First-principles data

[r²SCAN+U] MgFeVO₄ (Imma): density = 4.36 g/cm³
[r2SCAN] Cs2KLi2I5 (C2/m): volume = 41.8 Å³/atom
[r2SCAN] zirconia (I4/mmm): density = 4.60 g/cm³, energy above competing phases = 162 meV/atom, cohesive energy = 7.37 eV/atom [experiment: ZrO2 (phase not stated): density 6.1 g/cm³ (structural zirconia ceramic), cohesive energy 7.573 eV per atom (heats of formation)]
[r2SCAN] trimanganese carbide (Pnma): density = 6.84 g/cm³, energy above competing phases = 98 meV/atom, cohesive energy = 4.30 eV/atom, states at Fermi level = 0.54 per eV per atom [experiment: density 7.53 g/cm³ (X-ray)]
[r²SCAN+rVV10] ScTaO₃S (P1̄): magnetic moment = 0.00 μB/atom
[r2SCAN] Ga₅TiO₄ (P1̄): volume = 13.3 Å³/atom
[r²SCAN+U] NiFeHfO5 (Cc): largest atomic moment = 3.41 μB, magnetisation = 0.00 T, lead of parallel spins over the best other order = -28 meV per magnetic atom
[r2SCAN] Ni₂CrS₄ (Imma): mean voltage with Li down to 0.05 V = 1.66 V, capacity for Li down to 0.05 V = 720 mAh/g, change of volume with Li down to 0.05 V = 95 %
[r2SCAN] Os₂SnB (Pmmn): bulk modulus = 230 GPa
[r²SCAN, by a search for non-collinear orders] ZrTcO₄ (I4₁md): net moment with spins free to turn = 0.00 μB per formula unit
[r²SCAN+U] NiHf2O6 (P42/mnm): volume = 11.2 Å³/atom
[r²SCAN+rVV10] Bi₂TaO₅ (Immm): volume = 16.5 Å³/atom
[r2SCAN] Zn3Fe2SiS8 (P-4): formation energy = -0.73 eV/atom
[derived from the RPA on the spins' coupling (on r²SCAN+U's orbitals)] cobalt trifluoride (C2/c): lead of the best antiparallel order over parallel spins by the RPA = 103 meV per magnetic atom
[r2SCAN] CsZr₃F₁₃ (P3̄m1): magnetic moment = 0.00 μB/atom
[r2SCAN] ScZrMn₃Co (Cmc2₁): computed band gap = 0.00 eV
[r2SCAN] Cu2CrO5 (C2/c): volume = 11.4 Å³/atom
[r2SCAN] LiTa₃N₄ (Pnnm): shear modulus = 211 GPa, Young's modulus = 509 GPa
[r²SCAN+rVV10] AgSbTe (P3m1), (101̄2) slab: surface energy = 0.38 J/m2
[r2SCAN] Mn₂O(AsO₄) (C2/c): volume = 12.3 Å³/atom
[r²SCAN+rVV10] NiSe (Cmc21): density = 7.10 g/cm³, cohesive energy = 4.14 eV/atom, states at Fermi level = 0.457 per eV per atom [experiment: NiSe (mäkinenite (γ), R3m): density 7.22 g/cm³ (calculated from X-ray cell); NiSe (phase not stated): cohesive energy 728 kJ/mol (heats of formation)]
[r2SCAN] CaAlSbO₄ (Pnma): magnetic moment = 0.00 μB/atom
[r2SCAN] Y₂BC₂H (Pnma), (110) slab: ionization potential = 3.39 eV
[r2SCAN] Be3SiB2 (I-42d): formation energy = -0.06 eV/atom